Calculated properties

With GGA-PBEsol, we obtain for LaIrSn3(100) surface (I4mm) (slab thickness = 7.1 Å) a surface energy of 0.92 J m-2.
Calculations on NiAs-type TiSe (P63/mmc) with r²SCAN yield a near-Fermi-level density of states (DOS, window half-width ≈ 0.4 eV) of 0.672 states/eV per atom.
Calculations on a Pd_Co center (site 1 of 2) in Fe13Co2Ni (P4/mmm) (1-in-4 replacement) with MACE-MPA-0 (machine-learned potential) yield an energy of substitution of 0.47 eV.
Calculations on alumina(001) surface (P21/c) (slab thickness = 10.1 Å) with GGA-PBEsol yield an ionization energy of 7.44 eV.